DFT results

rhombohedral C2 Cr1 Ta1 V1 (R3m), carbon-site nitrogen (N_C) (next to 3 Ta and 3 V), 1 out of 14
functional: HSE06
substitution energy: -0.6 eV

W3RuIr2 (P4/mmm), (101) surface, 5.4 Å film
functional: PBEsol
surface formation energy: 3.3 J m-2

tetragonal Ba2 O4 Ta1 (I4/mmm), neutral vacant oxygen site (Va_O) (next to 1 Ta), 35-atom supercell, referenced to the pure elements
functional: HSE06
remark: doubtful: it includes the strain energy of another functional's geometry
energy of formation: 6.3 eV

monoclinic F4 O1 V2 (C2/c)
functional: PBEsol
remark: doubtful
orientationally averaged effective hole mass (harmonic average): 7.717 m_e